With r2SCAN+U, we obtain for Rb2NpO2Br4 [C2/m, no. 12] an electrons per atom (filled shells, O 2p) of 4.3, a band centre from the valence band top (filled shells, O 2p) of -3.02 eV, an electrons per atom (filled shells, Br 4p) of 5.5 and a band centre from the valence band top (filled shells, Br 4p) of -0.86 eV.
Calculations on ScPd4Cu [C2/m, no. 12] with r2SCAN yield an electrons per atom (filled shells, Sc 3d) of 1.7, a band centre from the Fermi level (filled shells, Sc 3d) of -2.74 eV, an electrons per atom (filled shells, Pd 4d) of 9.4, a band centre from the Fermi level (filled shells, Pd 4d) of -2.75 eV, an electrons per atom (filled shells, Cu 3d) of 9.7 and a band centre from the Fermi level (filled shells, Cu 3d) of -2.44 eV.
With r2SCAN, we obtain for Nb5Rh [Cmmm, no. 65] an electrons per atom (filled shells, Nb 4d) of 4.2, a band centre from the Fermi level (filled shells, Nb 4d) of -2.00 eV, an electrons per atom (filled shells, Rh 4d) of 8.2 and a band centre from the Fermi level (filled shells, Rh 4d) of -3.31 eV.
With r2SCAN+rVV10, we obtain for C26H16CuN4O4 [P-1, no. 2] an electrons per atom (filled shells, N 2p) of 3.6, a band centre from the valence band top (filled shells, N 2p) of -4.34 eV, an electrons per atom (filled shells, H 1s) of 0.7, a band centre from the valence band top (filled shells, H 1s) of -6.25 eV, an electrons per atom (filled shells, Cu 3d) of 9.3 and a band centre from the valence band top (filled shells, Cu 3d) of -2.24 eV.